| Formula | Space group | Case | Functional | Adsorption energy of OH by r2SCAN [eV] |
|---|---|---|---|---|
| Hf$_{2}$ZrC$_{3}$(10$\bar{1}$2) slab | P$\bar{3}$m1, #164 | slab: large | r2SCAN | -0.26 |